Computed values

Calculations on BaMg2PtSi in I4mm with r2SCAN meta-GGA yield an optical reflectivity R at 450 nm of 47 %, an optical reflectivity R at 550 nm of 58 %, an optical reflectivity R at 633 nm of 56 % and an optical reflectivity R at 650 nm of 56 %. Calculations on Ca1 Cu2 La1 Si2 in #164 with r2SCAN meta-GGA yield an optical reflectivity R at 450 nm of 34 %, an optical reflectivity R at 550 nm of 53 %, an optical reflectivity R at 633 nm of 50 % and an optical reflectivity R at 650 nm of 51 %. With r2SCAN meta-GGA, we obtain for Co1 Mn1 Ti1 in #74 an optical reflectivity R at 450 nm of 55 %, an optical reflectivity R at 550 nm of 59 %, an optical reflectivity R at 633 nm of 61 % and an optical reflectivity R at 650 nm of 61 %. Calculations on Ba3 Pt2 Sb4 in #12 with r2SCAN+rVV10 yield an optical reflectivity R at 450 nm of 44 %, an optical reflectivity R at 550 nm of 40 %, an optical reflectivity R at 633 nm of 44 % and an optical reflectivity R at 650 nm of 44 %.